DFT results

crystal  space group  case  theory  magnetization M [μ_B/atom]
trigonal Mn1 Sb2 Si1(11-20) surface  P3m1, no. 156  8.1 Å film  LDA  0.78